Calculated properties

TiO (20-1) on an InAs (110) substrate by r2SCAN+rVV10 (remark: this method failed a lab check: work of separation) → work of separation 1.71 J/m²